First-principles data

Compound	System	Method	Remark	Transition level above valence band of 4H-SiC (+2/+1) [eV]
Si dangling bond (backed by three C) with added NH2 near the interface of nitrided SiO2 on the polar faces of 4H-SiC	interface 1, nitrided SiO2 against the Si face ((0001)) of 4H-SiC, 0.7 Å into the 4H-SiC	TASK	one site in one model; a metastable level in HSE06; a lower structure may be missing; the passivant also bonds to other atoms; its rebonding leaves an atom further out short of a bond; its depth differs with its charge; the same calculation in HSE06 missed its lab check	1.35